Within HISS, H-decorated Au_Si near the (001) Si–SiO2 interface (3.6 Å into the Si from interface 1) (remark: one site in one model; not checked against measurements) is found to have a defect passivation energy with chemical potentials set by H2 molecules (Fermi energy at Si midgap, negative if exothermic) of -0.26 eV.